* Ca3SbBr3 [Pm-3m], neutral Sb-on-Br antisite, 28-atom cell: DFT (r2SCAN) (remark: doubtful) largest spin moment on one atom 0.876 μB
* orthorhombic Sr$_3$SiO [Imma], Sb atom occupying a Si lattice site ($\mathrm{Sb_{Si}}$), sublattice concentration 1/8: RS-DDH largest spin moment on one atom 0.023 μB